First-principles data

compound, symmetry, case, functional, result
Nb2Sr4O9, "P6_3/m, no. 176", W dopant on a Nb site (W_Nb), r2SCAN with HSE06 band edges, emission linewidth at room temperature for hole capture by the 0 charge state 0.71 eV
Sn2Co3, "R-3m, no. 166", -, r2SCAN, electric field gradient (EFG) Vzz at cobalt nuclei 2.59 ×10²¹ V/m²; electric field gradient asymmetry η at the cobalt nucleus 0.07; unsigned quadrupole coupling constant (QCC) of Co 26.3 MHz; highest nuclear quadrupole resonance frequency of cobalt 5.63 MHz
IrRhB, "P2_1/m, no. 11", Ir-193 Mossbauer data, r2SCAN, quadrupole splitting ΔEQ of Ir -1.66 mm/s; electric field gradient (EFG) Vzz at iridium nuclei -10.6 ×10²¹ V/m²; electric field gradient asymmetry η at the iridium nucleus 0.36
Bi2O2Se, C2/c, "Gd on Bi's site, in the growth that favours it most", r2SCAN+rVV10 with HSE06 band edges, defect formation energy at the valence band maximum (q = 0) 0.65 eV